Crystal & Space group & System & Functional & Result \\
\hline
NbSc2MgO5N & No. 1 & - & DFT (r2SCAN) & enthalpy of formation -3.04 eV/atom \\
Cd3IrO6 & Ia-3 & - & hybrid DFT (HSE06) & total magnetic moment per atom 0.00 μ_B/atom \\
Ca2RuO6H3 & No. 146 & - & r²SCAN+rVV10 & calculated E_gap 1.63 eV \\
Mo5Co2N8 & No. 13 & double counting: fixed, bands: r2scan, kelvin: 600 & r²SCAN+DMFT at 600 K with a fixed double counting & share of the density of states projected onto magnetic ions at the poorer gap edge in dynamical mean-field theory (0 if there is no gap or a wide band sets it) 0.00 % \\
In8C & No. 164 & - & DFT (r2SCAN) & atomic volume 26.2 A^3/atom \\
NiSi2Se5F & No. 2 & - & r²SCAN+rVV10 & atomic volume 22.9 A^3/atom \\
CrSeBr & Pmmn & - & r²SCAN+rVV10 & compression modulus 31 GPa \\
ScAlTe3 & Pnma & no spin & r²SCAN+rVV10 & enthalpy of formation -1.00 eV/atom \\
Au3Pd4V2 & No. 71 & u: 4.5, double counting: fixed, bands: pbesol, kelvin: 600 & PBEsol+DMFT at 600 K with U = 4.5 eV and a fixed double counting, paramagnetic & Eg (DMFT, paramagnetic) 0.0 eV; DMFT mass enhancement 1.67; linear specific-heat coefficient γ (DMFT, per f.u.) 26.9 mJ/(mol K²); largest long-lived local moment along one axis in paramagnetic DMFT 1.05 μB; maximum root-mean-square z component of the instantaneous local moment in DMFT 2.24 μB \\
Ti3B2 & No. 63 & - & DFT (r2SCAN) & atomic volume 12.3 A^3/atom \\
TiHf5N5 & No. 12 & (010) surface & DFT (r2SCAN) & surface energy σ 1.63 J m-2 \\
MoFeO4F & No. 15 & - & DFT (r2SCAN) & atomic volume 15.2 A^3/atom \\
AlMnO2 & No. 166 & (0001) surface & DFT (r2SCAN) & surface energy σ 1.63 J m-2 \\
W3Ti10N15 & No. 193 & no spin & DFT (r2SCAN) & density ρ 7.37 g cm⁻³; energy of cohesion 6.67 eV/atom; DOS at the Fermi level 0.24 per eV per atom \\
InCo2AgTe6 & No. 14 & - & r²SCAN+rVV10 & enthalpy of formation -0.17 eV/atom \\
SnAlMn4Ge & No. 139 & - & DFT (r2SCAN) & density ρ 6.64 g cm⁻³; energy above the convex hull of competing phases 62 meV/atom; energy of cohesion 3.50 eV/atom; DOS at the Fermi level 0.38 per eV per atom \\
AlGaCuPN4 & No. 7 & - & DFT (r2SCAN) & density ρ 5.00 g cm⁻³; energy above the convex hull of competing phases 1 meV/atom; energy of cohesion 4.85 eV/atom \\
Fe2MnMo3NH2 & No. 227 & - & DFT (r2SCAN) & atomic volume 10.2 A^3/atom \\
Co2CuSe3 & No. 63 & - & r²SCAN+rVV10 & total magnetic moment per atom 0.00 μ_B/atom \\
GaLa3P4 & No. 11 & - & PET-MAD, harmonic, on a structure that the potential relaxed and DFT didn't & lowest Γ-point optical phonon frequency from a machine-learned potential (negative if imaginary) 15 cm^-1; highest Γ-point phonon frequency without LO-TO splitting (machine-learning potential) 361 cm^-1; lowest phonon frequency at cell-doubling wavevectors from a machine-learning potential (negative if imaginary) 8 cm^-1; wavenumber of the largest imaginary mode from a machine-learned force field (written as negative, 0 if absent) 0 cm^-1; highest phonon wavenumber calculated with a machine-learning force field 362 cm^-1; mean phonon frequency ⟨ω⟩ (MLIP) 170 cm^-1 \\
BaIn2Te4 & Cccm & - & r²SCAN+rVV10 & density ρ 5.49 g cm⁻³; energy above the convex hull of competing phases -55 meV/atom; energy of cohesion 3.44 eV/atom \\
Sr3Co2O6 & Cmce & - & r²SCAN+U & density ρ 5.25 g cm⁻³; energy above the convex hull of competing phases -5 meV/atom \\
GdInO2 & C2/m & - & DFT (r2SCAN) & enthalpy of formation -2.67 eV/atom \\
SrNbO2 & I4/mmm & - & DFT (r2SCAN) & total magnetic moment per atom 0.00 μ_B/atom \\